Simulation summary

r²SCAN run on ZnSnCSe (space group I212121) finished: lattice constant a = 5.211 Å, lattice constant b = 5.280 Å, lattice constant c = 11.30 Å
r²SCAN run on Pt2Sn3 (space group P63/mmc), Lu substituting for Sn (10-fold site), 4.17% Lu finished: lattice constant a = 4.376 Å, lattice constant c = 13.05 Å, mean distance from the doped site to its 10 nearest neighbours = 3.063 Å, change in volume per atom = 0.222 %